According to DFT (r2SCAN), Ag1 Rh2 Se4 in Fd3̄m has a formation energy from the elements of -0.44 eV atom⁻¹. According to r²SCAN+rVV10 shifted to the HSE06 gap, Na3CdIn3Cl8 in R-3m has a static refractive index n(0) of 1.91, an optical dielectric constant of 3.67, an index of refraction at 589 nm of 1.99, an optical birefringence (λ → ∞) of 0.033, a birefringence at a wavelength of 589 nm of 0.015 and an Abbe number Vd of 15. At the r²SCAN+rVV10 level, Ca1 Cl9 Cs3 Mg2 in P3̄m1 shows a Cs 5p orbital occupancy per atom of 6.0, an occupied Cs 5p band centre relative to the VBM of -5.73 eV, a Cl 3p orbital occupancy per atom of 5.8 and an occupied Cl 3p band centre relative to the VBM of -1.20 eV. According to DFT (r2SCAN), Ca2Pt in Fm-3m has a mean ε2 over 800–2500 nm (interband only, no Drude term) of 27. According to r²SCAN+rVV10, ScTeSe in Cmcm has a visible light transmission (VLT) through a 10 nm film of 44 %, a hyperbolic bandwidth of 0.83 eV and a mean ε2 over 800–2500 nm (interband only, no Drude term) of 1.9. According to r²SCAN with spin–orbit coupling, CuTaO3 in Pnma has a magnitude of the valence-band spin splitting of 0.00 meV, a valence-band spin-splitting coefficient α of 0.00 eV Å, a conduction-electron spin splitting of 0.00 meV and a spin-splitting coefficient αCB of 0.00 eV Å. At the r²SCAN+U level, Ga1 Mn2 O6 Zn1 in P1 shows a computed bandgap energy of 0.10 eV. At the DFT (r2SCAN) level, NaMg2IO6 in Pnnm shows an electron effective mass of 0.56 m0. At the DFT (r2SCAN) level, Mo3 Sc1 in Immm shows a Re εr at 633 nm wavelength of -4.0 and an imaginary part of the dielectric function at 633 nm of 33. According to DFT (r2SCAN), Ga12 Ir1 La4 in Im3̄m has an average Bader charge of La of 1.30 e, an average Bader charge of Ir of -1.23 e and an average Bader charge of Ga of -0.33 e. At the r²SCAN shifted to the HSE06 gap with spin–orbit coupling level, C₃H₁₂BiCl₃N₆S₃ in Cc shows a refractive index at 589 nm for light polarized along a of 2.02, a refractive index at 589 nm for light polarized along b of 2.06 and a RI at 589 nm (along c) of 2.11. At the DFT (r2SCAN) level, Al7 Cu16 Dy6 in Fm3̄m shows a shear modulus of 60.7 GPa, a tensile modulus of 153 GPa, a Poisson coefficient of 0.26, a mass density of 7.90 g cm⁻³, a modulus of hydrostatic compression of 104 GPa and a universal anisotropy index A^U of 0.00.